Computed values

[r²SCAN] hexagonal KAgSe [P6_3/mmc, No. 194]: net magnetic moment = 0.00 μB per atom
[PBEsol] cubic Laves phase CaAl2, wavelength: 250, thickness: 10: least plasma energy over polarisations = 5.86 eV, reflectance at 250 nm = 71 %, plasmonic quality −ε1/ε2 at 250 nm = 1.73, lightness L* = 82, redness a* = -8, yellowness b* = 0.00